Task: estimate the HSE06 result for hexagonal Co6NiGe (P-6m2) (under biaxial strain of +1.5% in the (0001) plane).
Answer: density of states within about 0.2 eV of the Fermi energy 0.218 states/eV per atom, spin polarisation near the Fermi level -26.16 % and largest atomic spin magnetic moment 2.038 μ_B

Task: estimate the r²SCAN result for cubic Laves phase Co2Zr (under biaxial strain of +1.5% in the (001) plane).
Answer: density of states within about 0.2 eV of the Fermi energy 1.245 states/eV per atom, ΔE vs. the undeformed cell 5.756 meV per atom and mean in-plane stress (negative in compression) 4.384 GPa

Task: estimate the vdW-DF-C09 result for trigonal Zr3S3Se2Te (P3m1) (under biaxial strain of +0.8% in the (0001) plane).
Answer: density of states within about 0.2 eV of the Fermi energy 0.211 states/eV per atom

Q: What does GGA-PBEsol give for orthorhombic ZnTa2 (Fmmm)?
A: The density of states within about 0.2 eV of the Fermi energy is 0.789 states/eV per atom and the average Fermi velocity is 4.535 10⁵ m/s.

Task: estimate the HSE06 result for Nb4Zn3 (P6/mmm).
Answer: density of states within about 0.2 eV of the Fermi energy 0.316 states/eV per atom, isotropic shear modulus μ (Hill approximation) 109.0 GPa, Young's modulus (Voigt–Reuss–Hill average) 268.4 GPa, elastic modulus C11 330.8 GPa, elastic modulus C12 78.52 GPa and elastic modulus C13 86.45 GPa

Q: What does mTASK give for Cd3SbBr3 (Pm-3m)?
A: The density of states within about 0.2 eV of the Fermi energy is 0.064 states/eV per atom.

Q: What does GGA-PBEsol give for hexagonal GaAu2Mg (P63/mmc) (under biaxial strain of +0.5% in the (11-20) plane)?
A: The density of states within about 0.2 eV of the Fermi energy is 0.219 states/eV per atom, the ΔE vs. the undeformed cell is 0.324 meV per atom and the mean in-plane stress (negative in compression) is 0.710 GPa.

Task: estimate the GGA-PBEsol result for Cr2Ir2CoNi (Pm).
Answer: density of states within about 0.2 eV of the Fermi energy 0.977 states/eV per atom

Q: What does r²SCAN give for orthorhombic AgNb2 (Fmmm)?
A: The density of states within about 0.2 eV of the Fermi energy is 0.649 states/eV per atom and the average Fermi velocity is 4.663 10⁵ m/s.

Q: What does LDA give for orthorhombic Fe4Sr2GeP3 (Amm2)?
A: The density of states within about 0.2 eV of the Fermi energy is 0.544 states/eV per atom.

Q: What does GGA-PBEsol give for monoclinic tantalum disilicide (C2/m) (-3% [001] uniaxial strain, lateral dimensions fixed)?
A: The density of states within about 0.2 eV of the Fermi energy is 0.543 states/eV per atom, the ΔE vs. the undeformed cell is 12.49 meV per atom and the uniaxial stress (+ tensile, − compressive) is -8.488 GPa.

Task: estimate the r²SCAN result for tetragonal Fe2YCaO5 (P4/mmm).
Answer: density of states within about 0.2 eV of the Fermi energy 0.245 states/eV per atom, spin polarisation near the Fermi level -62.82 % and largest atomic spin magnetic moment 3.618 μ_B

Task: estimate the WC result for orthorhombic Co3Rh2 (Fmmm).
Answer: density of states within about 0.2 eV of the Fermi energy 1.564 states/eV per atom, spin polarisation near the Fermi level -49.98 % and largest atomic spin magnetic moment 1.905 μ_B

Task: estimate the HSEsol+SOC result for Mo2ZnC (R-3m).
Answer: density of states within about 0.2 eV of the Fermi energy 0.503 states/eV per atom and average Fermi velocity 5.167 10⁵ m/s

Task: estimate the r2SCAN+rVV10 result for rhombohedral Sn6AuCo3 (R-3m).
Answer: density of states within about 0.2 eV of the Fermi energy 0.499 states/eV per atom

Task: estimate the vdW-DF-cx result for monoclinic CuAsSe4 (C2/m).
Answer: density of states within about 0.2 eV of the Fermi energy 0.555 states/eV per atom